DFT results

crystal; symmetry; system; theory; remark; result
Pb4SSeTe2; C2; -; HLE16; doubtful; mh* (harmonic average over directions) 0.241 m₀
chlorine azide; Cmc21; P = 1 GPa; HSE06+D3; doubtful; mh* (harmonic average over directions) 6.129 m₀
C4H10N2O4; P212121; -0.5% biaxial strain in the (001) plane; r2SCAN+D3(BJ)-ATM; -; "mh* (harmonic average over directions) 4.160 m₀; energy difference ΔE with respect to the unstrained lattice 0.055 meV/atom; mean biaxial stress (tension positive) -0.222 GPa"
C12H36Cl12O6S6Tc3; P-1; -; HSE; doubtful; mh* (harmonic average over directions) 4.861 m₀
LuBiC3N6; R3; -1% biaxial strain in the (0001) plane; r²SCAN; doubtful; mh* (harmonic average over directions) 1.941 m₀
CaCdOS; P63mc; -; SCAN; -; mh* (harmonic average over directions) 0.564 m₀
Pb3ZnSTe3; R3m; -; GGA-PBEsol; -; "mh* (harmonic average over directions) 0.411 m₀; elastic constant C11 39.11 GPa; elastic constant C12 20.59 GPa; elastic constant C13 21.41 GPa; elastic constant C33 65.31 GPa"
C22H24Te4; P-1; -; rVV10; doubtful; mh* (harmonic average over directions) 3.232 m₀
B3Al4As6P; Imm2; -; r²SCAN; -; mh* (harmonic average over directions) 0.276 m₀
hexagonal lithium peroxide; P63/mmc; -; DFT-LDA; doubtful; mh* (harmonic average over directions) 2.351 m₀
C5H5FAtN; P21/m; -; r2SCAN+D4; doubtful; mh* (harmonic average over directions) 2.139 m₀
ZnC2N2S2; C2/c; -; DFT-LDA; -; mh* (harmonic average over directions) 1.355 m₀
Cd4SSe2Te; Amm2; P = 8 GPa; GGA-PBEsol; doubtful: the gap is so narrow that the bands may be inverted; mh* (harmonic average over directions) 0.172 m₀
PbBiSbB2O7; R3; -; GGA-PBEsol; -; mh* (harmonic average over directions) 0.649 m₀
LiBSe2; I-42d; -; r2SCAN+D3(BJ)-ATM+SOC; -; mh* (harmonic average over directions) 0.382 m₀
XeC2O4F2; C2/m; -; r2SCAN+D3(BJ); doubtful; mh* (harmonic average over directions) 6.764 m₀
KRb5Ag2Br4; C2/m; uniaxial [100] strain of -2.25%; HSE; doubtful; mh* (harmonic average over directions) 1.326 m₀
C34H44; P-1; P = 3 GPa; rVV10; doubtful; mh* (harmonic average over directions) 3.761 m₀
ordered AlAs0.8Sb0.2; I-4; +2.25% [001] uniaxial strain, lateral dimensions fixed; r²SCAN; -; "mh* (harmonic average over directions) 0.260 m₀; energy difference ΔE with respect to the unstrained lattice 4.117 meV/atom; uniaxial tensile stress (negative in compression) 2.429 GPa"
Yb2CN2Cl2; C2/m; -; HLE17; 4f levels left out; mh* (harmonic average over directions) 1.787 m₀
Cs2KSnOF5; I4mm; -; r²SCAN; doubtful; mh* (harmonic average over directions) 2.573 m₀
scheelite-type calcium selenate; -; fixed CaMoO4 cell; GGA-PBEsol; doubtful; mh* (harmonic average over directions) 5.698 m₀
CF2OS; P21/c; -; rVV10; doubtful; mh* (harmonic average over directions) 3.027 m₀
SrAgAuSiTe3Se; P1; -; r²SCAN; -; mh* (harmonic average over directions) 0.314 m₀